Simulation summary

We ran RPBE on a P-for-Se substitution (P(Se)) (site 2 of 5) in trigonal Mg3Cd3SSe5 (P3m1, trigonal) (1 of 20 replaced) (remark: doubtful: the moment doesn't fit the electron count, so bands are partly filled on this k-mesh) and found that its calculated widest DOS gap near the Fermi level E_F is 1.107 eV and its calculated energy separation between the highest filled and lowest empty states is 0.000 eV.